DFT results

- ordered WTe$_{0.5}$Se$_{1.5}$, nanosheet: GGA-PBE (remark: doubtful) conduction band minimum below the vacuum level 3.68 eV
- CuI, sheet: GGA-PBE conduction band minimum below the vacuum level 2.73 eV